CaGd₃Cd₁₂ (P6̄m2) | r²SCAN | V/N: 24 A^3/atom
La3FeO6 (Cmc21), spins alternating (001) planes | WC (remark: doubtful: it includes the strain energy of another functional's geometry) | energy difference E − E(FM start): -0.96 meV per Fe atom
Sc₃AlO (Pm3̄m) | r²SCAN | ΔH_f: -1.6 eV atom⁻¹
calcium disilicide (CaSi₂) (P4₂/mnm) | r²SCAN | electronic DOS in a window of about ±0.2 eV centered on the Fermi energy: 0.256 states/eV per atom